Compound, Symmetry, System, Theory, Theoretical smallest direct gap [eV]
ordered Mg0.75Zn0.25O, #129, "(100) face, 4.5 Å film", vdW-DF3-opt2, 0.319
ordered InP0.5Sb0.5, #8, "(010) face, 8.8 Å film", hybrid DFT (HSE06), 1.613